Computed values

With r²SCAN, we obtain for Ti5Ge2Si in #140 a density of 5.51 g/cm³, an energy above competing phases of 5 meV/atom, a cohesive energy of 5.24 eV/atom and a states at Fermi level of 0.59 per eV per atom.
With r2SCAN+U, we obtain for CuMg3O4 in #139 a magnetic moment of 0.00 μB/atom.
Calculations on La2CuSbSe4S in #62 with HSE yield a computed band gap of 0.90 eV.
With r²SCAN, we obtain for Y2Pd2O7 in #227 a shear modulus of 102 GPa and a Young's modulus of 261 GPa.